AgInS₂ in R-3m, no. 166
functional: r²SCAN
V_zz at the Ag nucleus: -0.168 ×10²¹ V/m²
Ag quadrupolar asymmetry parameter η_Q: 0.00
V_zz at the In nucleus: 0.55 ×10²¹ V/m²
In quadrupolar asymmetry parameter η_Q: 0.00
abs(C_Q) for In: 10.3 MHz
maximum indium nuclear quadrupole resonance (NQR) frequency: 1.71 MHz

La₃IrSn₃Ge₂ in P-62m, no. 189
functional: r²SCAN
V_zz at the Ge nucleus: -17.9 ×10²¹ V/m²
Ge quadrupolar asymmetry parameter η_Q: 0.00
abs(C_Q) for Ge: 84.8 MHz
maximum germanium nuclear quadrupole resonance (NQR) frequency: 14.1 MHz

YScIn in I4mm, no. 107
functional: r²SCAN
V_zz at the Y nucleus: -0.58 ×10²¹ V/m²
Y quadrupolar asymmetry parameter η_Q: 0.00
V_zz at the Sc nucleus: 0.37 ×10²¹ V/m²
Sc quadrupolar asymmetry parameter η_Q: 0.00
abs(C_Q) for Sc: 1.99 MHz
maximum scandium nuclear quadrupole resonance (NQR) frequency: 0.426 MHz

AgGaO(SO₄) in C2/c, no. 15
functional: r²SCAN
V_zz at the S nucleus: 1.15 ×10²¹ V/m²
S quadrupolar asymmetry parameter η_Q: 0.14
abs(C_Q) for S: 1.93 MHz
maximum sulfur nuclear quadrupole resonance (NQR) frequency: 0.966 MHz

TlFe₂PdBr₈ in Cm, no. 8
functional: r2SCAN+U+rVV10
V_zz at the Tl nucleus: -10.5 ×10²¹ V/m²
Tl quadrupolar asymmetry parameter η_Q: 0.06

Mg₁₄AlSb in P-6m2, no. 187
functional: r²SCAN
V_zz at the Sb nucleus: 7.26 ×10²¹ V/m²
Sb quadrupolar asymmetry parameter η_Q: 0.00
abs(C_Q) for Sb: 95.3 MHz
maximum antimony nuclear quadrupole resonance (NQR) frequency: 28.6 MHz

Y₂Co₃Ru in R-3m, no. 166
functional: r²SCAN
V_zz at the Ru nucleus: -3.65 ×10²¹ V/m²
Ru quadrupolar asymmetry parameter η_Q: 0.00
abs(C_Q) for Ru: 40.6 MHz
maximum ruthenium nuclear quadrupole resonance (NQR) frequency: 12.2 MHz

Ba₂Au₄Ga₃Ge in P-4m2, no. 115
functional: r²SCAN
V_zz at the Ba nucleus: -1.15 ×10²¹ V/m²
Ba quadrupolar asymmetry parameter η_Q: 0.76
abs(C_Q) for Ba: 6.57 MHz
maximum barium nuclear quadrupole resonance (NQR) frequency: 3.59 MHz
V_zz at the Ge nucleus: -7.33 ×10²¹ V/m²
Ge quadrupolar asymmetry parameter η_Q: 0.00